- low quartz (SiO$_2$), defect pair of an O self-interstitial and Sn replacing Si, charge state 0, C1 symmetry: PBEsol at r2SCAN's lattice bond length O-O (at the defect) 1.502 Å
- monoclinic ZrO$_2$, O self-interstitial, C1-symmetric defect at the 3-fold O site, q = 0: DFT-r2SCAN bond length O-O (at the defect) 1.476 Å, net spin moment 0 μB